{"formula": "Nb₈C", "sg": "I4/mmm", "xc": "DFT-r2SCAN", "volume [Å³ per atom]": 17.1}
{"formula": "Ba₃Cu₂Ga", "sg": "P3m1", "xc": "DFT-r2SCAN", "formation energy [eV per atom]": -0.15}
{"formula": "Si₃As₄", "sg": "P4̄3m", "xc": "r2SCAN+rVV10", "density [g/cm³]": 4.26, "cohesive energy [eV/atom]": 3.87}
{"formula": "LuCoC", "sg": "P2₁/c", "xc": "DFT-PBEsol", "shear modulus [GPa]": 36, "Young's modulus [GPa]": 99}
{"formula": "HfFeCu₂", "sg": "R3m", "xc": "DFT-r2SCAN", "volume [Å³ per atom]": 13.9}
{"formula": "ScRe₂C₂", "sg": "P3̄m1", "xc": "DFT-r2SCAN", "net magnetic moment [μB per atom]": 0.00}
{"formula": "MgBeSi", "sg": "F4̄3m", "case": "(110) surface plane", "xc": "DFT-r2SCAN", "work function [eV]": 3.97}
{"formula": "Ti₂CoPd₅", "sg": "Cmcm", "case": "(001) surface plane", "xc": "DFT-PBEsol", "surface energy [J/m²]": 2.02}
{"formula": "NbV₃Cr₄Al₄", "sg": "P3̄m1", "case": "(101̄0) surface plane", "xc": "DFT-r2SCAN", "surface energy [J/m²]": 2.16}
{"formula": "Rb₂ThIrO₆", "sg": "P6₃mc", "xc": "DFT-HSE06", "theoretical least direct gap [eV]": 2.06}
{"formula": "Ba₂V₂Se₅", "sg": "Pbam", "xc": "DFT-r2SCAN", "net magnetic moment [μB per atom]": 0.00}
{"formula": "Cr2CoGa", "sg": "P2/m", "xc": "DFT-r2SCAN", "formation energy [eV per atom]": -0.10}